Computed values

According to r²SCAN+rVV10, the ordered Zr0.5Ti0.5Te2(0 0 1) surface in P2/m has a surface energy of 0.18 J/m².